Computed values

crystal	space group	case	functional	result
TiNb2ON4	Cmcm	-	HSE06 hybrid DFT	calculated energy gap 2.10 eV
Hg(OH)F	R3m	-	the Wannier-Mott model (on r²SCAN's masses and permittivity)	exciton binding energy in the hydrogenic Wannier model 0.253 eV; exciton Bohr radius (Wannier-Mott model) 7.9 Å
SrTa2S4	Pmm2	temperature: 300	DFT (PBEsol)	lattice thermal conductivity along the most conductive direction at 300 K from the Boltzmann transport equation with PBEsol 18.00 W/(m K); smallest principal value of the PBEsol lattice thermal conductivity tensor at 300 K 5.38 W/(m K); PBEsol lattice thermal conductivity anisotropy κ_max/κ_min at 300 K 3.3; average lattice thermal conductivity of the isotopically pure crystal at 300 K (BTE, PBEsol) 12.89 W/(m K); average fractional linewidth Γ/ω at T = 300 K from the phonon BTE with PBEsol force constants 0.5 %; phonon mean free path at 50% cumulative lattice thermal conductivity at 300 K (BTE, PBEsol) 72.4 nm
SrPtIr2O6	Cmmm	-	r2SCAN meta-GGA	density 10.40 g/cc; crystal binding energy relative to isolated atoms 5.18 eV per atom; DOS(E_F) 0.533 per eV per atom
Sn3O2F2	P-421c	-	r²SCAN with independent particles and HSE06's gap	ion-clamped dielectric constant within the independent-particle approximation (IPA) 3.75; V_d 15.1; variation of the optical absorption onset with polarisation 0.02 eV; absorption coefficient at 589 nm 0.00 per μm
Sr2GaGe	Amm2	-	anisotropic Eliashberg theory in PBEsol	superconducting critical temperature T_c (anisotropic Migdal–Eliashberg) 0.0 K
KAcPo2	P3m1	-	r²SCAN+rVV10	cell volume per atom 48.9 Å³ per atom
Na5LaW4O16	I41/a	-	r2SCAN meta-GGA	formation energy -2.50 eV per atom